First-principles data

According to rev-vdW-DF2, the reaction Rh(C2H4)(acac)* → Rh(C2H4)* + acac* on Rh(100) (acac: acetylacetonate) has a Rh-O bond length in the transition state (breaking bond) of 2.85 Å, a magnitude of the imaginary frequency at the transition state in the rigid-slab approximation of 51 cm^-1, a Q_ads^TS (Bader, net) of -0.70 e and a ZPE(TS) − ZPE(reactant state) of -0.03 eV.